DFT results

Q: What does PBEsol give for V6WMo (Amm2)?
A: The bulk modulus is 222 GPa.

Q: What does PBEsol give for trigonal BaYPd2Ga2 (#164)?
A: The bulk modulus is 64 GPa.

Task: estimate the MACE-MPA-0 (machine-learned potential) result for trigonal BaCdBiH (#156).
Answer: bulk modulus 32 GPa

Task: estimate the PET-OMAD-S (machine-learned potential) result for orthorhombic TiB (#62).
Answer: bulk modulus 186 GPa

Q: What does PBEsol give for monoclinic HfWTi2Si4 (#6)?
A: The bulk modulus is 176 GPa.

Q: What does PET-MAD-S 1.6 (machine-learned potential) give for orthorhombic BeCd2S2Se (#44)?
A: The bulk modulus is 65 GPa.

Q: What does PET-OMAD-S (machine-learned potential) give for Ca2CN2Cl2 (C2/m)?
A: The bulk modulus is 53 GPa.

Task: estimate the PBEsol result for tetragonal VRu2Si (#123).
Answer: bulk modulus 280 GPa

Task: estimate the SevenNet-0 (machine-learned potential) result for monoclinic WGaS4 (#12).
Answer: bulk modulus 65 GPa

Task: estimate the SevenNet-0 (machine-learned potential) result for tetragonal NaKSeO4 (#82).
Answer: bulk modulus 23 GPa

Task: estimate the SevenNet-0 (machine-learned potential) result for monoclinic Ca4Rh2NiPdZn2 (#8).
Answer: bulk modulus 68 GPa

Task: estimate the MACE-MPA-0 (machine-learned potential) result for cubic AuNi3 (#221).
Answer: bulk modulus 173 GPa

Task: estimate the PET-OMat-S (machine-learned potential) result for CaCo2BP (I4mm).
Answer: bulk modulus 93 GPa

Task: estimate the MACE-MPA-0+D3(BJ) (machine-learned potential) result for monoclinic ThSe2Cl2 (#12).
Answer: bulk modulus 23 GPa

Task: estimate the SevenNet-0 (machine-learned potential) result for triclinic MgHgIn2F10 (#2).
Answer: bulk modulus 27 GPa

Task: estimate the PET-OMAD-S (machine-learned potential) result for tetragonal Na2InGaS4 (#82).
Answer: bulk modulus 31 GPa